Crystal & Space group & Theory & Cu-site V_zz [×10²¹ V/m²] & η_Q(Cu) & Absolute value of the nuclear quadrupole coupling constant of copper [MHz] & Highest NQR transition frequency for Cu [MHz] \\
\hline
intermetallic Ca3Pd3Cu2 & Cmcm & DFT-r2SCAN & 1.65 & 0.41 & 8.78 & 4.51 \\